Relaxed structures from a DFT study of these cases:
- a Ga dangling bond (backed by three N) with Ge in place of the Ga near the interface of HfO2 on GaN(0001)
- a Ga dangling bond (backed by three N) near the interface of HfO2 on GaN(0001)

They can include metastable forms and reference structures, such as a clean host or a free molecule. Learned potentials proposed many of the starting structures, and made any amorphous part.

A periodic cell (Ga74GeH3Hf36N75O73, charge +1, net moment 1 μB), relaxed in r2SCAN:
262
Lattice="11.4785 0 0 -0.4415 11.47 0 0.3635 -0.1144 23.3649" pbc="T T T"
N 6.719 0.42 0.075
N 8.949 2.603 0.07
N 5.778 3.378 0.074
N 2.566 3.977 0.107
N 10.979 4.726 0.137
N 4.894 6.379 0.108
N 1.836 7.027 0.13
N 10.253 7.874 0.09
N 0.999 10.253 0.105
N 0.571 1.589 0.171
N 7.002 8.636 0.201
N 4.167 9.346 0.207
N 8.012 5.637 0.262
N 9.33 10.927 0.321
N 3.67 0.977 0.363
Ga 4.37 4.569 0.715
Ga 0.558 8.43 0.694
Ga 8.818 9.078 0.714
Ga 8.484 0.846 0.774
Ga 10.733 2.912 0.804
Ga 7.547 3.788 0.773
Ga 1.261 5.264 0.792
Ga 9.837 6.109 0.817
Ga 5.842 10.079 0.836
Ga 2.801 10.594 0.759
Ga 5.395 1.626 0.865
Ga 2.246 2.2 0.888
Ga 6.631 6.859 0.935
Ga 3.556 7.605 0.879
Ga -0.336 11.387 0.978
N 8.469 0.762 2.746
N 7.576 3.814 2.749
N 4.444 4.572 2.716
N 0.515 8.392 2.702
N 8.883 9.134 2.72
N 5.38 1.539 2.8
N 2.269 2.256 2.827
N 10.678 3.002 2.78
N 1.358 5.316 2.757
N 9.778 6.1 2.775
N 6.665 6.854 2.843
N 3.579 7.618 2.811
N 5.826 9.974 2.794
N 2.731 10.665 2.756
N -0.374 11.414 2.878
Ga 6.713 0.272 3.42
Ga 3.61 0.977 3.399
Ga 8.903 2.534 3.4
Ga 5.797 3.334 3.388
Ga 2.696 4.057 3.395
Ga 11.085 4.799 3.402
Ga 8.021 5.586 3.419
Ga 4.888 6.332 3.42
Ga 1.798 7.103 3.39
Ga 10.227 7.893 3.371
Ga 7.13 8.663 3.4
Ga 4.057 9.416 3.396
Ga 0.983 10.138 3.416
Ga 9.309 10.912 3.399
Ga 0.504 1.748 3.454
N 5.805 3.307 5.348
N 6.703 0.236 5.37
N 3.602 0.987 5.356
N 0.497 1.758 5.401
N 8.9 2.524 5.372
N 2.705 4.061 5.36
N 11.091 4.813 5.373
N 8.012 5.589 5.379
N 4.91 6.35 5.372
N 1.814 7.108 5.361
N 10.218 7.881 5.352
N 7.13 8.644 5.367
N 4.047 9.401 5.36
N 0.954 10.156 5.378
N 9.325 10.925 5.364
Ga 8.461 0.737 6.003
Ga 5.371 1.51 5.963
Ga 2.276 2.266 5.976
Ga 10.659 3.039 6.027
Ga 7.574 3.8 5.99
Ga 4.474 4.568 5.985
Ga 1.377 5.327 6.001
Ga 9.78 6.098 5.998
Ga 6.677 6.864 5.996
Ga 3.582 7.624 5.992
Ga 0.498 8.378 6.004
Ga 8.892 9.146 5.995
Ga 5.806 9.919 5.99
Ga 2.724 10.673 5.989
Ga 11.096 11.434 5.986
N 5.383 1.49 7.909
N 2.276 2.264 7.926
N 7.585 3.793 7.949
N 4.486 4.567 7.933
N 2.717 10.672 7.942
N 11.532 -0.022 7.954
N 8.464 0.717 7.97
N 10.667 3.044 8.008
N 1.377 5.328 7.976
N 9.774 6.097 7.976
N 6.675 6.867 7.973
N 3.577 7.622 7.961
N 0.487 8.38 7.976
N 8.89 9.151 7.971
N 5.802 9.907 7.954
Ga 3.616 0.998 8.532
Ga 5.803 3.271 8.53
Ga 2.726 4.043 8.544
Ga 6.685 0.215 8.585
Ga 0.53 1.75 8.592
Ga 8.89 2.499 8.582
Ga 11.095 4.841 8.636
Ga 8.001 5.584 8.582
Ga 4.899 6.348 8.591
Ga 1.819 7.112 8.603
Ga 10.199 7.877 8.596
Ga 7.123 8.654 8.591
Ga 4.04 9.403 8.591
Ga 0.943 10.181 8.558
Ga 9.348 10.924 8.599
N 6.694 0.197 10.536
N 3.636 1.004 10.457
N 5.81 3.252 10.458
N 2.759 4.032 10.484
N 7.981 5.576 10.538
N 0.933 10.194 10.497
N 0.551 1.753 10.57
N 8.891 2.46 10.558
N 4.879 6.357 10.563
N 1.786 7.114 10.592
N 10.159 7.902 10.6
N 7.153 8.68 10.597
N 4.036 9.408 10.55
N 9.357 10.883 10.624
N 11.095 4.861 10.659
Ga 2.364 2.261 11.132
Ga 10.667 3.025 11.083
Ga 7.543 3.766 11.057
Ga 4.521 4.523 11.13
Ga 1.467 5.272 11.147
Ga 0.484 8.453 11.13
Ga 2.711 10.716 11.086
Ga 8.416 0.671 11.201
Ga 5.383 1.496 11.162
Ga 6.663 6.863 11.158
Ga 3.561 7.651 11.201
Ga 11.6 -0.024 11.273
Ga 9.692 6.096 11.318
Ge 8.877 9.142 11.281
Ga 5.747 9.96 11.294
O 10.586 2.798 12.93
O 7.52 3.671 12.921
O 2.072 5.265 12.947
O 2.486 11.026 12.862
O 5.355 1.28 12.96
O 2.496 2.382 13.021
O 4.811 4.221 12.95
O 6.418 6.897 12.987
O 0.598 8.622 12.995
O 0.305 0.075 13.133
O 8.31 0.582 13.115
O 9.25 6.315 13.077
O 3.384 7.87 13.079
O 5.629 9.919 13.137
Hf 8.812 2.461 13.925
Hf 1.528 7.041 13.893
Hf 0.69 1.937 13.997
Hf 6.454 5.096 14.102
Hf 3.907 0.833 14.168
Hf 5.138 8.039 14.191
Hf 1.226 10.194 14.349
Hf 3.358 4.347 14.352
O 4.714 6.037 14.613
O 11.437 5.972 14.673
Hf 6.875 11.091 14.693
Hf 9.434 6.194 15.028
O 6.849 8.999 14.953
O 8.939 4.11 15.056
O 1.863 0.8 15.152
O 1.483 3.417 15.194
O 3.081 10.452 15.164
O 10.456 1.848 15.37
O 2.421 5.92 15.422
O 7.747 1.698 15.532
O 3.965 2.54 15.456
O 1.457 8.283 15.47
O 5.546 0.409 15.551
O 7.435 6.329 15.58
O 6.026 4.096 15.778
O 11.324 10.158 15.806
O 8.559 10.724 15.874
O 4.303 8.384 16.107
O 9.699 7.939 16.231
Hf 0.7 4.95 16.33
Hf 10.722 0.182 16.685
Hf 5.998 2.23 16.716
Hf 7.837 8.832 16.656
Hf 9.369 3.144 16.922
O 9.994 5.262 16.857
Hf 4.186 10.397 16.856
Hf 2.989 7.131 17.001
Hf 2.52 2.222 17.059
O 6.246 10.195 17.089
Hf 0.005 8.594 17.198
O 4.656 5.862 17.304
O 2.435 4.358 17.36
Hf 6.678 5.468 17.43
O 0.735 6.602 17.505
O 0.848 1.2 17.557
O 7.535 3.458 17.591
O 11.396 3.596 17.604
O 3.552 0.521 17.712
O 6.884 7.517 17.91
O 2.071 8.918 17.852
O 9.799 1.438 18.045
O 4.429 2.837 18.105
O 10.646 10.213 18.202
O 6.123 0.926 18.349
O 8.205 9.583 18.655
Hf 3.827 4.741 18.805
O 8.426 5.821 18.802
O 4.447 9.825 18.833
Hf 10.401 5.638 18.862
O 3.076 6.732 19.063
O 10.46 7.669 19.109
Hf 6.39 10.578 19.147
Hf 11.528 2.267 19.199
O 2.134 2.726 19.317
O 5.867 4.86 19.254
Hf 4.32 1.152 19.635
O 10.062 3.729 19.622
Hf 7.91 7.599 19.718
Hf 2.864 8.937 19.711
Hf 9.649 10.49 19.953
O 11.406 0.575 20.322
O 8.361 0.174 20.424
O 6.447 8.937 20.44
O 2.365 10.735 20.351
O 5.712 0.058 20.734
O 5.541 2.511 20.695
O 1.36 5.132 20.718
O 1.359 7.911 20.837
O 3.899 4.71 20.957
O 9.046 8.751 20.994
O 10.06 5.912 21.058
O 4.006 7.928 21.117
Hf 6.15 4.417 21.169
O 6.895 6.468 21.173
O 11.172 9.874 21.243
O 2.955 1.501 21.332
O 11.667 2.871 21.284
O 7.927 3.425 21.263
Hf 10.849 7.842 21.296
Hf 2.134 3.357 21.436
Hf 2.636 6.449 21.42
Hf 7.091 1.34 21.491
Hf 1.45 -0.051 21.617
Hf 9.98 3.935 21.662
Hf 5.783 8.034 22.057
H 8.272 5.763 22.636
H 3.989 0.967 22.71
H 9.799 10.816 22.674

A periodic cell (Ga74GeH3Hf36N75O73, charge +2), relaxed in r2SCAN:
262
Lattice="11.4785 0 0 -0.4415 11.47 0 0.3635 -0.1144 23.3649" pbc="T T T"
N 6.726 0.408 0.095
N 8.938 2.589 0.069
N 5.782 3.35 0.09
N 2.573 3.967 0.13
N 4.902 6.357 0.105
N 10.265 7.867 0.086
N 1.006 10.247 0.107
N 0.58 1.584 0.16
N 10.982 4.717 0.159
N 1.849 7.023 0.164
N 7.014 8.62 0.203
N 4.177 9.329 0.214
N 3.67 0.966 0.35
N 8.026 5.618 0.26
N 9.337 10.917 0.333
Ga 4.377 4.545 0.732
Ga 0.566 8.428 0.703
Ga 8.83 9.065 0.722
Ga 8.489 0.831 0.791
Ga 10.729 2.896 0.804
Ga 7.547 3.771 0.789
Ga 1.269 5.253 0.812
Ga 9.848 6.107 0.829
Ga 5.857 10.066 0.845
Ga 2.807 10.58 0.758
Ga 5.396 1.602 0.887
Ga 2.254 2.19 0.896
Ga 6.644 6.843 0.936
Ga 3.573 7.587 0.901
Ga -0.325 11.377 0.978
N 4.465 4.547 2.73
N 0.536 8.374 2.711
N 8.902 9.112 2.728
N 8.485 0.74 2.761
N 5.397 1.512 2.818
N 2.286 2.229 2.835
N 10.692 2.974 2.784
N 7.594 3.788 2.763
N 1.377 5.292 2.771
N 9.795 6.08 2.785
N 6.685 6.828 2.843
N 3.606 7.595 2.825
N 5.847 9.951 2.802
N 2.755 10.645 2.756
N -0.355 11.397 2.878
Ga 6.734 0.245 3.438
Ga 3.628 0.953 3.413
Ga 8.921 2.508 3.417
Ga 5.817 3.307 3.404
Ga 2.717 4.03 3.406
Ga 11.103 4.771 3.402
Ga 8.037 5.561 3.425
Ga 4.913 6.304 3.432
Ga 1.822 7.079 3.39
Ga 10.248 7.873 3.376
Ga 7.149 8.636 3.404
Ga 4.081 9.395 3.404
Ga 1.005 10.125 3.414
Ga 9.33 10.892 3.403
Ga 0.522 1.724 3.465
N 6.737 0.2 5.392
N 3.636 0.959 5.368
N 0.524 1.723 5.417
N 8.928 2.486 5.395
N 5.837 3.272 5.366
N 2.736 4.025 5.372
N 11.123 4.773 5.373
N 8.037 5.552 5.385
N 4.946 6.314 5.385
N 1.855 7.071 5.356
N 10.251 7.852 5.358
N 7.155 8.606 5.371
N 4.081 9.371 5.37
N 0.988 10.142 5.377
N 9.355 10.894 5.368
Ga 8.497 0.695 6.029
Ga 5.405 1.475 5.979
Ga 2.305 2.23 5.988
Ga 10.688 3.004 6.038
Ga 7.604 3.764 6.006
Ga 4.505 4.532 5.996
Ga 1.408 5.294 5.996
Ga 9.81 6.058 5.978
Ga 6.71 6.828 6.008
Ga 3.621 7.591 5.993
Ga 0.549 8.355 5.972
Ga 8.914 9.118 5.984
Ga 5.841 9.882 6.008
Ga 2.761 10.645 5.993
Ga 11.118 11.4 6
N 5.431 1.448 7.929
N 2.308 2.218 7.943
N 4.524 4.524 7.949
N 0.569 8.358 7.928
N 2.771 10.642 7.947
N 8.516 0.654 8.014
N 10.702 3.002 8.029
N 7.626 3.748 7.975
N 1.415 5.29 7.977
N 9.814 6.051 7.952
N 6.719 6.822 7.995
N 3.632 7.582 7.965
N 8.918 9.107 7.959
N 5.854 9.858 7.98
N 11.108 11.4 7.984
Ga 3.662 0.964 8.549
Ga 5.84 3.229 8.549
Ga 2.76 4 8.546
Ga 10.277 7.849 8.473
Ga 0.999 10.154 8.544
Ga 6.727 0.169 8.609
Ga 0.561 1.703 8.608
Ga 8.929 2.444 8.603
Ga 11.131 4.805 8.618
Ga 8.05 5.544 8.583
Ga 4.942 6.303 8.604
Ga 1.872 7.078 8.579
Ga 7.171 8.601 8.618
Ga 4.084 9.364 8.597
Ga 9.382 10.838 8.652
N 10.314 7.876 10.402
N 3.691 0.978 10.479
N 5.853 3.212 10.483
N 2.783 3.987 10.487
N 1.005 10.188 10.479
N 6.744 0.143 10.563
N 0.568 1.699 10.592
N 8.929 2.378 10.585
N 8.056 5.537 10.569
N 4.925 6.302 10.583
N 1.852 7.08 10.571
N 4.091 9.367 10.561
N 11.121 4.84 10.674
N 7.229 8.592 10.658
N 9.387 10.681 10.807
Ga 2.39 2.217 11.138
Ga 10.693 2.99 11.082
Ga 7.594 3.716 11.055
Ga 4.545 4.469 11.139
Ga 1.502 5.247 11.124
Ga 0.576 8.441 11.062
Ga 2.771 10.688 11.101
Ga 5.437 1.449 11.193
Ga 9.775 6.175 11.191
Ga 6.699 6.788 11.206
Ga 3.614 7.611 11.204
Ga 8.471 0.57 11.25
Ge 8.986 8.818 11.3
Ga 5.805 9.904 11.303
Ga 11.196 11.375 11.301
O 9.199 7.452 12.653
O 10.588 2.817 12.928
O 7.54 3.731 12.921
O 2.049 5.277 12.925
O 0.623 8.672 12.93
O 2.492 11.043 12.867
O 5.412 1.234 13.003
O 2.496 2.376 13.028
O 4.773 4.166 12.974
O 6.434 6.815 13.036
O 3.402 7.862 13.079
O 5.657 9.882 13.142
O 0.31 0.059 13.156
O 8.322 0.591 13.155
Hf 1.507 7.081 13.832
Hf 8.819 2.491 13.924
Hf 0.676 1.932 13.985
Hf 6.355 5.025 14.137
Hf 3.907 0.845 14.178
Hf 5.145 8.013 14.22
Hf 3.273 4.347 14.344
Hf 1.213 10.212 14.349
O 11.296 6.036 14.504
O 4.643 6.012 14.626
Hf 6.837 11.118 14.688
O 8.972 4.192 14.997
O 6.823 9.029 14.998
O 1.4 3.461 15.142
Hf 9.369 6.359 15.087
O 1.855 0.838 15.181
O 3.065 10.483 15.178
O 10.432 1.871 15.352
O 3.931 2.555 15.444
O 2.326 5.95 15.369
O 1.41 8.316 15.418
O 7.734 1.783 15.547
O 7.385 6.321 15.547
O 5.536 0.426 15.594
O 11.313 10.205 15.819
O 5.979 4.103 15.852
O 8.516 10.791 15.896
O 4.275 8.383 16.102
Hf 0.609 5.002 16.245
O 9.656 8.018 16.222
Hf 10.696 0.229 16.691
Hf 7.795 8.923 16.72
Hf 5.981 2.235 16.77
O 9.934 5.442 16.784
Hf 9.303 3.174 16.887
Hf 4.147 10.39 16.884
Hf 2.517 2.23 17.029
Hf 2.947 7.105 16.99
O 6.204 10.213 17.147
Hf 0.022 8.645 17.21
O 2.378 4.364 17.27
O 4.591 5.867 17.315
O 0.741 6.641 17.41
Hf 6.611 5.491 17.464
O 0.803 1.321 17.55
O 7.512 3.495 17.62
O 11.246 3.754 17.621
O 3.52 0.525 17.742
O 2.079 8.944 17.833
O 6.87 7.538 17.915
O 9.757 1.508 18.017
O 4.363 2.829 18.12
O 10.628 10.259 18.202
O 6.129 0.963 18.397
O 8.192 9.626 18.686
Hf 3.725 4.713 18.813
O 8.389 5.834 18.791
Hf 10.347 5.643 18.853
O 4.426 9.883 18.879
O 2.988 6.714 19.055
O 10.528 7.678 19.074
Hf 11.49 2.351 19.211
Hf 6.384 10.608 19.201
O 2.017 2.972 19.346
O 5.788 4.863 19.259
Hf 4.326 1.099 19.682
O 10.02 3.768 19.672
Hf 2.856 8.93 19.721
Hf 7.886 7.606 19.752
Hf 9.65 10.533 19.97
O 11.437 0.608 20.275
O 2.396 10.737 20.391
O 8.366 0.214 20.454
O 6.445 8.949 20.464
O 5.519 2.511 20.724
O 5.725 0.066 20.788
O 1.255 5.209 20.89
O 1.375 7.966 20.88
O 3.827 4.721 20.958
O 9.993 5.964 21.033
O 9.06 8.758 20.971
O 4.019 7.92 21.088
Hf 6.099 4.424 21.177
O 6.872 6.468 21.166
O 11.158 9.905 21.249
O 2.908 1.548 21.258
O 11.6 2.873 21.312
O 7.893 3.462 21.282
Hf 10.859 7.849 21.288
Hf 7.099 1.385 21.538
Hf 2.059 3.395 21.475
Hf 2.626 6.467 21.467
Hf 1.447 -0.031 21.615
Hf 9.948 3.976 21.698
Hf 5.769 8.034 22.078
H 8.269 5.753 22.638
H 4.011 0.961 22.698
H 9.803 10.803 22.686

A periodic cell (Ga74GeH3Hf36N75O73, charge +2), relaxed in HSE06:
262
Lattice="11.4785 0 0 -0.4415 11.47 0 0.3635 -0.1144 23.3649" pbc="T T T"
N 6.72 0.425 0.092
N 8.948 2.604 0.089
N 5.775 3.386 0.087
N 2.566 3.982 0.121
N 4.889 6.392 0.133
N 10.252 7.876 0.104
N 0.996 10.256 0.125
N 0.57 1.592 0.191
N 10.974 4.726 0.157
N 1.836 7.03 0.157
N 7.002 8.64 0.222
N 4.167 9.349 0.23
N 8.008 5.642 0.279
N 9.331 10.928 0.343
N 3.666 0.983 0.37
Ga 4.369 4.576 0.724
Ga 0.554 8.433 0.705
Ga 8.821 9.078 0.727
Ga 8.485 0.848 0.789
Ga 10.732 2.913 0.817
Ga 7.546 3.791 0.778
Ga 1.258 5.265 0.803
Ga 9.834 6.112 0.826
Ga 2.798 10.601 0.767
Ga 5.39 1.633 0.87
Ga 2.245 2.204 0.899
Ga 3.553 7.612 0.901
Ga 5.842 10.083 0.85
Ga 6.631 6.863 0.951
Ga -0.336 11.39 0.992
N 4.442 4.575 2.726
N 0.512 8.393 2.718
N 8.882 9.136 2.741
N 8.468 0.763 2.763
N 5.378 1.543 2.806
N 2.268 2.259 2.837
N 10.676 3.003 2.792
N 7.573 3.816 2.757
N 1.356 5.317 2.768
N 9.777 6.103 2.789
N 3.576 7.622 2.829
N 5.826 9.976 2.81
N 2.731 10.669 2.765
N 6.664 6.857 2.86
N -0.376 11.416 2.895
Ga 6.708 0.278 3.421
Ga 3.609 0.981 3.402
Ga 8.902 2.539 3.401
Ga 5.795 3.337 3.389
Ga 2.695 4.059 3.398
Ga 11.085 4.799 3.402
Ga 8.019 5.586 3.419
Ga 4.885 6.333 3.423
Ga 1.797 7.102 3.392
Ga 10.226 7.894 3.377
Ga 7.128 8.665 3.407
Ga 4.055 9.419 3.398
Ga 0.984 10.141 3.415
Ga 9.309 10.915 3.406
Ga 0.505 1.752 3.456
N 6.698 0.24 5.373
N 3.602 0.989 5.361
N 0.497 1.762 5.405
N 8.899 2.528 5.376
N 5.804 3.309 5.353
N 2.704 4.063 5.366
N 11.093 4.811 5.376
N 8.011 5.586 5.382
N 4.908 6.349 5.378
N 1.816 7.105 5.366
N 10.217 7.881 5.374
N 7.129 8.645 5.389
N 4.044 9.402 5.365
N 0.957 10.159 5.381
N 9.323 10.925 5.385
Ga 8.452 0.747 5.989
Ga 5.367 1.515 5.962
Ga 2.277 2.269 5.972
Ga 10.658 3.039 6.024
Ga 7.57 3.799 5.988
Ga 4.471 4.567 5.984
Ga 1.377 5.326 5.999
Ga 9.779 6.086 5.984
Ga 6.673 6.853 5.983
Ga 3.583 7.624 5.989
Ga 0.51 8.38 5.989
Ga 8.891 9.146 5.988
Ga 5.797 9.927 5.977
Ga 2.725 10.677 5.985
Ga 11.105 11.439 5.97
N 11.542 -0.016 7.947
N 5.381 1.492 7.911
N 2.276 2.267 7.925
N 4.484 4.566 7.935
N 5.79 9.915 7.949
N 2.716 10.674 7.942
N 8.452 0.729 7.965
N 10.664 3.04 8.011
N 7.581 3.794 7.951
N 1.376 5.328 7.978
N 9.774 6.081 7.97
N 6.671 6.852 7.969
N 3.582 7.622 7.962
N 0.505 8.382 7.967
N 8.889 9.15 8.033
Ga 3.613 1.001 8.528
Ga 5.8 3.272 8.531
Ga 2.725 4.042 8.542
Ga 10.24 7.841 8.522
Ga 7.073 8.637 8.521
Ga 9.356 10.973 8.525
Ga 6.676 0.22 8.582
Ga 0.535 1.757 8.586
Ga 8.887 2.509 8.581
Ga 11.1 4.831 8.635
Ga 8.001 5.577 8.581
Ga 4.891 6.34 8.59
Ga 1.831 7.106 8.598
Ga 4.029 9.404 8.59
Ga 0.949 10.184 8.55
N 6.69 0.194 10.532
N 3.63 1.005 10.451
N 5.809 3.254 10.459
N 2.755 4.033 10.48
N 7.987 5.572 10.538
N 0.933 10.195 10.488
N 0.545 1.749 10.562
N 8.889 2.45 10.557
N 4.883 6.358 10.56
N 1.787 7.114 10.584
N 10.176 7.896 10.588
N 7.149 8.672 10.601
N 4.037 9.406 10.55
N 9.352 10.883 10.638
N 11.093 4.861 10.659
Ge 8.882 9.14 10.775
Ga 2.361 2.264 11.13
Ga 10.664 3.018 11.083
Ga 7.54 3.758 11.064
Ga 4.515 4.52 11.132
Ga 1.468 5.272 11.148
Ga 0.518 8.462 11.136
Ga 2.713 10.722 11.088
Ga 8.389 0.684 11.223
Ga 5.37 1.501 11.159
Ga 6.662 6.83 11.174
Ga 3.564 7.648 11.208
Ga 11.633 -0.018 11.286
Ga 9.688 6.07 11.336
Ga 5.721 9.986 11.314
O 5.339 1.261 12.948
O 10.581 2.778 12.92
O 7.532 3.677 12.924
O 4.797 4.219 12.949
O 2.062 5.272 12.942
O 2.476 11.024 12.86
O 2.479 2.382 13.013
O 6.425 6.886 12.988
O 0.599 8.616 12.988
O 0.294 0.071 13.13
O 8.31 0.573 13.118
O 9.282 6.364 13.075
O 3.392 7.863 13.076
O 5.646 9.902 13.139
Hf 8.816 2.456 13.939
Hf 1.529 7.041 13.905
Hf 0.685 1.941 14.006
Hf 6.437 5.081 14.113
Hf 3.898 0.834 14.174
Hf 5.144 8.033 14.204
Hf 3.344 4.344 14.354
Hf 1.224 10.196 14.358
O 4.714 6.035 14.612
O 11.441 5.976 14.683
Hf 6.875 11.093 14.722
Hf 9.44 6.2 15.034
O 6.855 8.998 14.965
O 1.854 0.792 15.14
O 8.972 4.103 15.054
O 1.475 3.423 15.189
O 3.079 10.465 15.164
O 10.453 1.846 15.369
O 2.424 5.92 15.418
O 7.739 1.691 15.526
O 3.947 2.537 15.454
O 1.454 8.295 15.464
O 5.54 0.414 15.556
O 7.438 6.291 15.566
O 6.01 4.083 15.784
O 11.323 10.158 15.812
O 8.56 10.733 15.883
O 4.295 8.388 16.099
O 9.694 7.938 16.234
Hf 0.705 4.954 16.337
Hf 10.736 0.186 16.699
Hf 6.004 2.229 16.732
Hf 7.848 8.854 16.674
Hf 9.381 3.152 16.925
O 9.998 5.274 16.861
Hf 4.179 10.396 16.862
Hf 2.99 7.125 17.012
Hf 2.532 2.228 17.077
O 6.242 10.204 17.089
Hf 0.014 8.59 17.201
O 4.658 5.867 17.317
O 2.446 4.357 17.352
Hf 6.676 5.468 17.43
O 0.767 6.61 17.482
O 0.852 1.216 17.559
O 7.542 3.462 17.579
O 11.39 3.614 17.62
O 3.554 0.524 17.725
O 6.895 7.513 17.897
O 2.08 8.911 17.858
O 9.809 1.452 18.041
O 4.428 2.831 18.113
O 10.631 10.209 18.198
O 6.122 0.923 18.36
O 8.192 9.579 18.669
Hf 3.831 4.74 18.814
O 8.421 5.829 18.817
O 4.443 9.831 18.836
Hf 10.383 5.638 18.875
O 3.074 6.724 19.074
O 10.526 7.66 19.109
Hf 11.528 2.272 19.208
Hf 6.383 10.576 19.158
O 2.127 2.758 19.328
O 5.869 4.85 19.253
Hf 4.334 1.141 19.646
O 10.066 3.731 19.639
Hf 7.872 7.598 19.734
Hf 2.867 8.924 19.724
Hf 9.649 10.483 19.959
O 11.416 0.565 20.313
O 8.364 0.165 20.43
O 2.363 10.714 20.371
O 6.434 8.931 20.452
O 5.724 0.055 20.74
O 5.552 2.5 20.707
O 1.365 5.133 20.786
O 1.374 7.91 20.867
O 3.908 4.705 20.963
O 9.052 8.725 20.971
O 10.069 5.908 21.062
O 4.008 7.927 21.134
Hf 6.156 4.403 21.167
O 6.876 6.465 21.191
O 2.952 1.49 21.328
O 11.668 2.859 21.292
O 7.933 3.413 21.282
Hf 10.858 7.835 21.295
O 11.155 9.873 21.262
Hf 2.136 3.355 21.444
Hf 7.103 1.336 21.5
Hf 2.647 6.447 21.453
Hf 1.45 -0.058 21.619
Hf 9.991 3.933 21.676
Hf 5.775 8.035 22.082
H 3.976 0.975 22.719
H 8.266 5.768 22.655
H 9.807 10.81 22.7
